Calculated properties

compound	space group	functional	volume [Å³ per atom]
Y4Pd3Pt	P4/mmm	MACE-MPA-0 (machine-learned potential)	21.7
Mg$_2$Y$_3$Al	#164	r²SCAN	26.0